B2 lead(II) selenide; DFT-PBE; calculated bandgap energy 0.0 eV; vs measured: PbSe (phase not stated): band gap 0.27 eV (300 K, direct, at L point)
AlCsS4Si (space group I-4, #82); GW (G₀W₀@r2SCAN); calculated bandgap energy 5.8 eV
Co3Fe5 (space group Im-3m, #229); DFT (r2SCAN); calculated bandgap energy 0.0 eV
Cs3NaPb4 (space group Cmcm); hybrid DFT (HSE06); calculated bandgap energy 0.9 eV
ordered Cs0.5Li0.5F (space group Ima2, #46); r2SCAN0; calculated bandgap energy 9.8 eV
beryllium metaphosphate (BeP2O6) (space group Fdd2, #43); PBE0; calculated bandgap energy 9.1 eV
As2BeK4 (space group R-3m, #166); DFT (r2SCAN); calculated bandgap energy 1.3 eV
Bi2TcO5 (space group C2/m); hybrid DFT (HSE06); calculated bandgap energy 2.5 eV
cuprous telluride (Cu2Te) (space group P-3m1, #164); hybrid DFT (HSE06); calculated bandgap energy 0.5 eV; vs measured: Cu2Te (phase not stated): optical gap 1.08 eV
ordered W0.5Mo0.5Te2 (space group Pmn21, #31); hybrid DFT (HSE06); calculated bandgap energy 0.0 eV
LiSrAs (space group Pnma); hybrid DFT (HSE06); calculated bandgap energy 1.7 eV
ordered ZnI0.5Cl0.5 (space group P3m1, #156); hybrid DFT (HSE06); calculated bandgap energy 3.1 eV
CuPd2 (space group Immm, #71); DFT (r2SCAN); calculated bandgap energy 0.0 eV
Hf5Lu2O13 (space group P1, #1); r2SCANh; calculated bandgap energy 5.7 eV
cesium hexafluoroiridate(IV) (Cs2IrF6) (space group P-3m1, #164); DFT-PBE; calculated bandgap energy 0.1 eV
TlMo2Cl7 (space group P-1); r2SCAN+rVV10; calculated bandgap energy 1.8 eV
Ir3Y4 (space group I-43d, #220); DFT (r2SCAN); calculated bandgap energy 0.0 eV
NaClF2 (space group R-3m); hybrid DFT (HSE06); calculated bandgap energy 4.1 eV
Ga3Li2Ni (space group P-3m1, #164); DFT (r2SCAN); calculated bandgap energy 0.0 eV
BaNbO6Ta (space group P-6c2, #188); hybrid DFT (HSE06); calculated bandgap energy 5.3 eV
LiNbO5Pb2 (space group P4mm, #99); hybrid DFT (HSE06); calculated bandgap energy 2.9 eV
InSn2I5 (space group I4/mcm); r2SCAN+rVV10; calculated bandgap energy 1.4 eV
BaF8Te (space group I-4, #82); hybrid DFT (HSE06); calculated bandgap energy 5.3 eV
GaMnO6Sb2 (space group P-1, #2); hybrid DFT (HSE06); calculated bandgap energy 2.8 eV
InNa2Pd2 (space group C2/c, #15), non-spin-polarized; DFT (r2SCAN); calculated bandgap energy 0.0 eV
HfTa2O6F2 (space group Cmm2); hybrid DFT (HSE06); calculated bandgap energy 4.7 eV
Ba2O6ScV (space group Cmc21, #36); hybrid DFT (HSE06); calculated bandgap energy 4.3 eV
CuAuBr4 (space group P1); hybrid DFT (HSE06); calculated bandgap energy 0.6 eV
trilithium hexafluoroaluminate (Li3AlF6) (space group R3, #146); hybrid DFT (HSE06); calculated bandgap energy 10.8 eV
AsSTb (space group Pnma, #62); DFT (r2SCAN) (remark: 4f levels left out); calculated bandgap energy 0.0 eV
Zr(SO4)2 (space group P-3m1); hybrid DFT (HSE06); calculated bandgap energy 5.5 eV
Al4P2Se3 (space group Cc, #9); hybrid DFT (HSE06); calculated bandgap energy 2.5 eV